## amorphous InGaZnO4 (a-InGaZnO4), Ga atom (bonded to 5 O; 2.54 Å from the defect) at an O vacancy holding two H (charge +2; as one H on metal and a hydroxyl; the missing O was bonded to 3 In and 1 Zn; nearest metals In at 2.0 Å, In at 2.3 Å, In at 2.4 Å, Zn at 2.4 Å and Zn at 3.0 Å)
HSE06 on r²SCAN geometries results
remark: such values missed their lab check; a learned potential made the glass
gallium-71 quadrupolar coupling C_Q: 9.6 MHz